DFT results

PtPdTe3Se (P3m1) by GGA-PBEsol → bulk modulus 70 GPa
FePdNi (#107) by r²SCAN → bulk modulus 188 GPa
TaMnPd₆ (#123) by PET-OMat-S (machine-learned potential) → bulk modulus 172 GPa
uranium trisilicide (USi₃) (#221) by HSE06 → bulk modulus 148 GPa
MgCuGaTe₃ (#8), in the unit cell of MgCuInTe₃ by r²SCAN → bulk modulus 34 GPa
VMoPd8 (P4/m) by GGA-PBEsol → bulk modulus 225 GPa
AgAlGeSe₄ (#82) by r²SCAN → bulk modulus 36 GPa
Li₇Cu (#69), in the unit cell of Au₇Cu by MACE-MPA-0 (machine-learned potential) → bulk modulus 20 GPa
UMo₄C₄ (#87) by GGA-PBEsol → bulk modulus 248 GPa
KScSSe (R3m) by LDA → bulk modulus 55 GPa
MgZr6Al (Amm2) by PET-OMAD-S (machine-learned potential) → bulk modulus 84 GPa
PdRu₆ (#166) by PET-OMAD-S (machine-learned potential) → bulk modulus 297 GPa
Au8Ge (I4/mmm) by PET-MAD-S 1.6 (machine-learned potential) → bulk modulus 114 GPa
MoNi₇ (#187) by PET-OMat-S (machine-learned potential) → bulk modulus 214 GPa
Ag₁₂In₃Sn (#123) by GGA-PBEsol → bulk modulus 103 GPa
Zr2PdCu3Al2 (P3m1) by EAM (force field) → bulk modulus 104 GPa
Hf₂RuPdP₂ (#115) by PET-OMat-S (machine-learned potential) → bulk modulus 142 GPa
Ca₂AlNbO₆ (#225), in the unit cell of Sr₂AlNbO₆ by r²SCAN → bulk modulus 156 GPa
Mo₂W₅ (#166), in the unit cell of Ta₂W₅ by GGA-PBEsol → bulk modulus 267 GPa
MgHg₂STe₂ (#156) by SG4 → bulk modulus 43 GPa
FePt3 (R-3m) by MACE-MPA-0 (machine-learned potential) → bulk modulus 247 GPa
Fe₃As (#194) by GGA-PBEsol → bulk modulus 140 GPa
CsAsCl₆ (#216) by r²SCAN → bulk modulus 6 GPa
dizirconium carbide (Zr₂C) (#164) by PET-MAD-S 1.6 (machine-learned potential) → bulk modulus 105 GPa
VWTi₂C₄ (#166) by MACE-MPA-0 (machine-learned potential) → bulk modulus 316 GPa
Cd₆S₄SeTe (#8) by PET-OMat-S (machine-learned potential) → bulk modulus 47 GPa
Sr₄Hg₅La (#123) by GGA-PBEsol → bulk modulus 37 GPa
TiIrSi (#62) by r²SCAN → bulk modulus 226 GPa
Cs₂MoBr₅I (#107) by SevenNet-l3i5 (machine-learned potential) → bulk modulus 8 GPa
selenium (Se) (#4) by rev-vdW-DF2 → bulk modulus 15 GPa; vs expt.: Se (hexagonal, P3121): bulk modulus 9.1 GPa (298 K)
Nb2MoNi (Fm-3m) by PET-OMat-S (machine-learned potential) → bulk modulus 183 GPa
TeAsBr (#12) by rev-vdW-DF2 → bulk modulus 25 GPa